Simulation summary

[DFT-PBEsol] Co₇AuIn₄ (space group P6̄m2): near-Fermi-level density of states (DOS, window half-width ≈ 0.4 eV) = 1.374 states/eV per atom, spin polarization around the Fermi energy = -68.28 %, largest atomic spin magnetic moment = 1.594 Bohr magnetons
[DFT-PBEsol] La₃Ni₂Sn₇ (space group Cmmm), -1.6% strain applied along the [010] axis: near-Fermi-level density of states (DOS, window half-width ≈ 0.4 eV) = 0.421 states/eV per atom, σ (uniaxial, tension positive) = -2.004 GPa
[r2SCAN+rVV10] Mo₃VSe₈ (space group Imm2): near-Fermi-level density of states (DOS, window half-width ≈ 0.4 eV) = 0.331 states/eV per atom
[DFT (LDA)] Mo₃VSe₄Te₄ (space group Pm), -4.5% strain applied along the [010] axis: near-Fermi-level density of states (DOS, window half-width ≈ 0.4 eV) = 0.402 states/eV per atom
[DFT-PBEsol] Au6InGe (space group Fmmm): near-Fermi-level density of states (DOS, window half-width ≈ 0.4 eV) = 0.306 states/eV per atom
[DFT-PBEsol] InAu₂Bi (space group P1̄): near-Fermi-level density of states (DOS, window half-width ≈ 0.4 eV) = 0.340 states/eV per atom, energy difference ΔE with respect to the Pmmn ordered configuration = -1.292 meV per atom
[N12] Ta₂TiWCo₈ (space group P4̄m2), at p = 2 GPa: near-Fermi-level density of states (DOS, window half-width ≈ 0.4 eV) = 1.595 states/eV per atom, spin polarization around the Fermi energy = -9.38 %, largest atomic spin magnetic moment = 0.339 Bohr magnetons
[DFT-PBEsol] Zr₂Nb₃CrN₆ (space group P3m1), (0001)-layered antiferromagnetic order: near-Fermi-level density of states (DOS, window half-width ≈ 0.4 eV) = 0.414 states/eV per atom, largest atomic spin magnetic moment = 1.879 Bohr magnetons, energy relative to the FM-initialized state = 0.14 meV per Cr atom